Computed values

Si6CSn4Ge (space group P1) (at 2 GPa) was studied in DFT (r2SCAN), where its longest Si–neighbour distance in the first coordination sphere equals 2.630 Å and its volume change equals -2.409 %.
Zr3Co4Si4 (space group Immm) was studied in DFT (r2SCAN), where its longest Si–neighbour distance in the first coordination sphere equals 2.785 Å.
Within DFT (r2SCAN), Ni4Ti3Ge2Si2 (space group Immm, No. 71) ((001) in-plane biaxial strain of +1%) is found to have a longest Si–neighbour distance in the first coordination sphere of 2.308 Å and an ε⊥ (normal to the (001) plane) of -0.552 %.
Within DFT (r2SCAN), NiMo2Si2 (space group C2/m) (+1% uniaxial strain along [001]) is found to have a longest Si–neighbour distance in the first coordination sphere of 2.772 Å and an average lateral strain of -0.322 %.
Ge10Sn3SiC2 (space group Cm, No. 8) (+2.4% uniaxial deformation along [010]) was studied in DFT (r2SCAN), where its longest Si–neighbour distance in the first coordination sphere equals 2.022 Å and its average lateral strain equals -0.543 %.
Within DFT (PBEsol), Cu2SiSe3 (space group P2_1/c, No. 14) ((001) in-plane biaxial strain of +1.5%) is found to have a longest Si–neighbour distance in the first coordination sphere of 2.347 Å and an ε⊥ (normal to the (001) plane) of -1.460 %.
Within DFT (r2SCAN), Sc5SiSeS3 (space group Cm, No. 8) ((010) in-plane biaxial strain of -1.2%) is found to have a longest Si–neighbour distance in the first coordination sphere of 2.669 Å and an ε⊥ (normal to the (010) plane) of 0.364 %.
Within DFT (r2SCAN), alpha-SrSiO3 (space group C2/c, No. 15) ((010) in-plane biaxial strain of -1%) is found to have a longest Si–neighbour distance in the first coordination sphere of 1.672 Å and an ε⊥ (normal to the (010) plane) of 0.983 %.
Ge3SiC2 (space group Cm, No. 8) (at a pressure of 7.5 GPa) was studied in DFT (r2SCAN), where its longest Si–neighbour distance in the first coordination sphere equals 1.888 Å and its volume change equals -5.116 %.
TaMo2TiSi4 (space group Pmm2, No. 25) ((100) in-plane biaxial strain of -1.2%) was studied in DFT (r2SCAN), where its longest Si–neighbour distance in the first coordination sphere equals 3.158 Å and its ε⊥ (normal to the (100) plane) equals 1.136 %.
Within DFT (r2SCAN), wurtz-stannite ZnCu2SiS4 (+3% uniaxial deformation along [010]) is found to have a longest Si–neighbour distance in the first coordination sphere of 2.154 Å and an average lateral strain of -0.852 %.
Sr4Sn3Si (space group Pmm2) (-3% uniaxial strain along [001]) was studied in DFT (r2SCAN), where its longest Si–neighbour distance in the first coordination sphere equals 2.776 Å and its average lateral strain equals 0.654 %.
Within r2SCAN+rVV10, PdSiSe3 (space group C2/m, No. 12) (-1% uniaxial deformation along [100]) is found to have a longest Si–neighbour distance in the first coordination sphere of 2.305 Å.
Si5Ge3C2 (space group Cm, No. 8) (at a pressure of 3 GPa) was studied in DFT (r2SCAN), where its longest Si–neighbour distance in the first coordination sphere equals 2.335 Å and its volume change equals -2.529 %.
Within DFT (r2SCAN), Y6Si2PTe3 (space group C2/m, No. 12) ((001) in-plane biaxial strain of +1%) is found to have a longest Si–neighbour distance in the first coordination sphere of 2.909 Å and an ε⊥ (normal to the (001) plane) of -0.718 %.
Within DFT (r2SCAN), TiNiSi-type CoMnSi (-2% uniaxial deformation along [010]) is found to have a longest Si–neighbour distance in the first coordination sphere of 2.562 Å and an average lateral strain of 0.561 %.
Ge3Si (space group C2/m, No. 12) (+1.5% uniaxial deformation along [100]) was studied in DFT (r2SCAN), where its longest Si–neighbour distance in the first coordination sphere equals 2.425 Å.
Ni2TiSi6 (space group Immm, No. 71) ((010) in-plane biaxial strain of -2%) was studied in DFT (r2SCAN), where its longest Si–neighbour distance in the first coordination sphere equals 2.919 Å and its ε⊥ (normal to the (010) plane) equals 1.784 %.
Within r2SCAN+rVV10, Ge4SiC3 (space group Pmm2, No. 25) is found to have a longest Si–neighbour distance in the first coordination sphere of 1.931 Å.
Ta2Zr4SiC4 (space group C2/m, No. 12) (at a pressure of 2 GPa) was studied in DFT (r2SCAN), where its longest Si–neighbour distance in the first coordination sphere equals 2.523 Å and its volume change equals -1.082 %.
Within DFT (r2SCAN), Si13C (space group Imm2, No. 44) (at a pressure of 10 GPa) is found to have a longest Si–neighbour distance in the first coordination sphere of 2.305 Å and a volume change of -7.933 %.
Within DFT (r2SCAN), CoVSi (space group Pnma, No. 62) ((010) in-plane biaxial strain of +2%) is found to have a longest Si–neighbour distance in the first coordination sphere of 2.534 Å and an ε⊥ (normal to the (010) plane) of -2.164 %.
Within hybrid DFT (HSE06), SiO2 (space group P1, No. 1) is found to have a longest Si–neighbour distance in the first coordination sphere of 1.635 Å.
Mn5Co6Si (space group Immm) (+3% biaxial strain in the (001) plane) was studied in DFT (PBEsol), where its longest Si–neighbour distance in the first coordination sphere equals 2.487 Å and its ε⊥ (normal to the (001) plane) equals -2.069 %.
Within hybrid DFT (HSE06), orthorhombic BeSiN2 (space group Pna21) (-0.5% biaxial strain in the (010) plane) is found to have a longest Si–neighbour distance in the first coordination sphere of 1.742 Å and an ε⊥ (normal to the (010) plane) of 0.220 %.
Within DFT (r2SCAN), E-phase NiTiSi (-1% uniaxial deformation along [100]) is found to have a longest Si–neighbour distance in the first coordination sphere of 2.622 Å and an average lateral strain of 0.258 %.
Within DFT (r2SCAN), NiZrSi3 (space group Cmmm, No. 65) is found to have a longest Si–neighbour distance in the first coordination sphere of 2.350 Å.
Ni6Ru2Si3Ge (space group Pm, No. 6) ((100) in-plane biaxial strain of -0.5%) was studied in DFT (r2SCAN), where its longest Si–neighbour distance in the first coordination sphere equals 2.557 Å and its ε⊥ (normal to the (100) plane) equals 0.648 %.
Within DFT (r2SCAN), beta-Mg2SiO4 ((001) in-plane biaxial strain of +3.6%) is found to have a longest Si–neighbour distance in the first coordination sphere of 1.728 Å and an ε⊥ (normal to the (001) plane) of -2.451 %.
Within DFT (r2SCAN), TiHfSiGe (space group P2_1/m, No. 11) ((001) in-plane biaxial strain of +0.8%) is found to have a longest Si–neighbour distance in the first coordination sphere of 2.832 Å and an ε⊥ (normal to the (001) plane) of -0.714 %.
Within DFT (r2SCAN), Co2TiZr2Si3 (space group Cmc2_1, No. 36) is found to have a longest Si–neighbour distance in the first coordination sphere of 2.949 Å.
Within DFT (r2SCAN), δ-Ni2Si (+1% uniaxial deformation along [010]) is found to have a longest Si–neighbour distance in the first coordination sphere of 2.669 Å and an average lateral strain of -0.373 %.